LAK on r2SCAN geometries gives a Ga atom (bonded to 5 O at 1.87 to 2.05 Å) in amorphous 3:1:1 indium-gallium-zinc oxide (quenched sample no. 7, free of defects) (remark: such values missed their lab check; a learned potential made the glass) a gallium-71 quadrupolar coupling C_Q of 15.0 MHz.
B3LYP-D4/C-PCM gives the first-formed intermediate of Si-Si bond scission in Si(SiH3)2(OH)-SiH3 (cluster model of silicon) by OH⁻ in aqueous solution (6 further explicit waters, etchant at 1 mol/L, associative path; at this point: adduct) a distance between the central Si and the leaving Si of 2.358 Å.
r²SCAN gives an interstitial hydrogen atom adjacent to a carbon-on-arsenic substitution (H_i–C_As) in CuAu-type GaInAs2 (In and Ga in alternate (001) planes (the real alloy is mostly random), charge 0, Cs symmetry, local vibrational mode: the 6th highest of 6) (remark: the structure may be metastable in r2SCAN) an ω_harm of 397 1/cm, a harmonic frequency with the defect's H replaced by D of 383 1/cm and a harmonic frequency with ¹³C substituted for ¹²C at the defect C atom of 384 1/cm.
PBEsol on HSE06 geometries predicts that a calcium-on-aluminum substitution (Ca_Al) in 2H-aluminum nitride (charge +1, spin 1, about Cs symmetry, nucleus: Al with 4 N at 1.86 to 1.91 Å, 1.91 Å from the atom with the most spin, mean of 2 alike) (remark: the isotropic part lacks core polarization) has an a_iso(²⁷Al) of -8.39 MHz and an axial part b of the aluminum-27 hyperfine interaction (A∥ = A_iso + 2b) of 0.26 MHz.
r²SCAN predicts that Be migration by the vacancy mechanism in Ir (space group Fm-3m) (on Ir's site, paired with a vacancy of Ir) (remark: this method missed its lab check on differences between solutes) has a Q with thermal equilibrium vacancies of 3.50 eV and a Q at fixed vacancy concentration of 1.84 eV.
rev-vdW-DF2 gives the surface reaction Si2H6(ads) + I(ads) → SiH3SiH2(ads) + HI(ads) on Si-terminated HfSi(210) (lattice parameters b < c < a) (remark: not checked against measurements; an adsorbate has partly split) a reaction energy at infinite separation of the adsorbed species of 1.09 eV.
r²SCAN predicts that the (110) surface of CeO2 (space group Fm-3m) (fluorite-type structure, 15.4 Å slab, with a stepped cut in a cell of 3.85 × 10.88 Å, for the Ce atom 1.87 Å below the outermost atom) (remark: may depend on the slab's thickness) has a Bader effective charge Q of 2.37 e and a minimum Ce-O distance of 2.285 Å.
optB88-vdW//rev-vdW-DF2 predicts that the formation of surface-bound C6H6 and H from adsorbed cyclo[CH2CHCHCHCHCH] on Rh(100) (remark: not checked against measurements) has a reaction energy at infinite separation of the adsorbed species of -0.77 eV.